First-principles data

With r²SCAN+rVV10, we obtain for the band of the antisymmetric Hf-O stretch of O bonded to C and Hf (mixed with the O-C stretch of CH3 bonded to O; one mode per cell) at the reacting site before the step O-H* + O-Hf(OMe)3* → (O)2Hf(OMe)2* + MeOH (earlier: Hf(OMe)4 monomer binds at O-H and loses OMe as MeOH) on amorphous SiO2 with a surface OH density of 4.1 nm⁻² (simulation cell of 1.5 nm²) (remark: one small patch, and a learned potential made the glass) a mean length of the bonds involved in the stretch of 1.911 Å and an axial component of the bond's Cartesian interatomic force constant of 23.9 eV/Å².
Calculations on the band of the N-H stretch of hydrogen-bonded NH bonded to two Si (one mode per cell) at the reacting site after the step Ru(chd)(CO)3 → Ru(chd)(CO)2* + CO (chd = 1,3-cyclohexadiene) on β-Si3N4(0001) with 6.0 NH2 and 6.0 NH per nm² (1.5 nm² cell) with PBEsol (remark: the product may have lower forms) yield a mean length of the bonds involved in the stretch of 1.027 Å.
With PBEsol, we obtain for the band of the C-C stretch of CH bonded to two C and Ru (mixed with the bend of CH bonded to two C and Ru; the 3rd highest in wavenumber of 3 such; one mode per cell) at the reacting site before the step C5H5* → C5H4* + H* (earlier: Cp is adsorbed alone) on clean Ru(0001) (simulation cell of 1.0 nm²) a mean length of the bonds involved in the stretch of 1.470 Å.
Calculations on the band of the Si-N stretch of NH2 bonded to Si (4 modes per cell) at the reacting site before the step N-H* + HfCl4 → N-HfCl3* + HCl on 2×1-reconstructed (100) face of silicon with each row consisting of identically oriented NH2–Si–Si–H dimers (simulation cell of 1.2 nm²) with PBEsol yield a mean length of the bonds involved in the stretch of 1.751 Å.
With rev-vdW-DF2, we obtain for the band of the symmetric Mo-F stretch of F bonded to Mo (one mode per cell) at the reacting site before the step O-MoF5* + H2O → O-MoF4(OH)* + HF (earlier: MoF6 binds at O-H and loses F as HF) on hydroxylated (-111) surface of monoclinic HfO2 with 2.3 terminal OH/nm² and 2.3 bridging OH/nm² (simulation cell of 1.3 nm²) (remark: other bonds also changed, which the equation doesn't show) a mean length of the bonds involved in the stretch of 1.856 Å.
Calculations on the band of the O-H stretch of hydrogen-bonded OH bonded to two Al (the higher in wavenumber of 2 such; one mode per cell) at the reacting site before the step O-SiMe3* + Al2Me6 → O-Al2Me5* + SiMe4 (earlier: SiMe3(NMe2) binds at O-H and loses NMe2 as HNMe2) on hydroxylated (0001) surface of α-Al2O3 at a bridging OH coverage of 15.3 nm⁻² (simulation cell of 1.4 nm²) with rev-vdW-DF2 yield a mean length of the bonds involved in the stretch of 0.967 Å.
With rev-vdW-DF2, we obtain for the band of the antisymmetric C-H stretch of CH3 bonded to Si (6 modes per cell) at the reacting site after the step O-H* + SiMe3(NMe2) → O-SiMe3* + HNMe2 on Si0.5Ge0.5(100), with OH on each dimer's Si and H on its Ge, on alternate sides of the row (1.2 nm² cell) (remark: one random arrangement of the alloy; the product may have lower forms) a mean length of the bonds involved in the stretch of 1.103 Å.
Calculations on the band of the Si-O stretch of O bonded to Ga and Si (mixed with the Ga-O stretch of O bonded to Ga and Si; one mode per cell) at the reacting site after the step O-H* + SiH3(NiPr2) → O-SiH3* + HNiPr2 on amorphous InGaZnO4 with 6.9 OH per nm² (1.2 nm² cell) with PBEsol (remark: one small patch, and a learned potential made the glass; the product may have lower forms) yield a mean length of the bonds involved in the stretch of 1.632 Å.
Calculations on the band of the antisymmetric Ga-N stretch of NH bonded to three Ga (2 modes per cell) at the reacting site after the step H2O(g) → OH* + H* (at two bonded surface atoms (bare Ga and bare N)) on GaN(10-10), clean (simulation cell of 1.3 nm²) with PBEsol (remark: the product may have lower forms) yield a mean length of the bonds involved in the stretch of 1.946 Å.
With PBEsol, we obtain for the band of the Pt-C stretch of CH3 bonded to Pt (2 modes per cell) at the reacting site after the step Pt(MeCp)Me3 → C9H15Pt* + H* (Pt(MeCp)Me3 dissociates at a C-H bond of the ring's methyl) on Ir(111), with a quarter layer of O in fcc hollows (2×2) (1.0 nm² cell) (remark: the product may have lower forms) a mean length of the bonds involved in the stretch of 2.046 Å.
Calculations on the band of the C-C stretch of CH bonded to two C and Ru (the lower in wavenumber of 2 such; one mode per cell) at the reacting site after the step RuCp2 → Ru(C5H5)* + C5H5* on clean W(110) (simulation cell of 1.1 nm²) with rev-vdW-DF2 (remark: the product may have lower forms) yield a mean length of the bonds involved in the stretch of 1.429 Å.